We ran r2SCAN+rVV10 on trimethylgallium, Ga(CH3)3, on bare Ni(111) (coverage 1.20 per nm², reacted: split into GaCH3 (on Ni) and 2 × CH3 (on Ni), 2 Ga-C bonds opened) and found that its shortest Ga(adsorbate)-Ni(surface) bond length is 2.33 Å and its shortest C(adsorbate)-Ni(surface) bond length is 2.11 Å.